harmonic transition-state theory on RPBE//rev-vdW-DF2 predicts that the reaction Rh(C2H4)2(Cp)* → Rh(cyclo[CCHCHCHCH])(C2H4)2* + H* on Rh(211) precovered with 7.3 CO per nm² (1.78 nm² cell) (remark: an adsorbate's ring lies on the surface, and has nearly left its metal; an adsorbed state may be short-lived; may be too fast, as any rise to the separated fragments isn't counted; the reactant is unbound in this method, so this means little) has a 200 °C forward rate constant, log10(k/s⁻¹) of 8.5, a 300 °C forward rate constant, log10(k/s⁻¹) of 9.4 and a 400 °C forward rate constant, log10(k/s⁻¹) of 10.0. harmonic transition-state theory on r2SCAN+rVV10//rev-vdW-DF2 gives SiClF3(a) → SiClF2(a) + F(a) on the Si-terminated (110) face of Mo5Si3 (remark: the same calculation in rev-vdW-DF2 missed its lab check on barriers; DFT didn't follow the whole path) a 200 °C forward rate constant, log10(k/s⁻¹) of 3.1, a 300 °C forward rate constant, log10(k/s⁻¹) of 4.6, a 400 °C forward rate constant, log10(k/s⁻¹) of 5.7, a log10 of the site-normalized backward rate constant in s⁻¹ at unit coverages, 300 °C of 1.0 and a common logarithm of the reaction probability per molecule striking the surface from the gas at 300 °C of -8.7.